First-principles data

HSE gives cubic Al1 Co1 Rh2 (110) [Fm-3m] (8.3 Å film) a computed energy gap of 0.00 eV.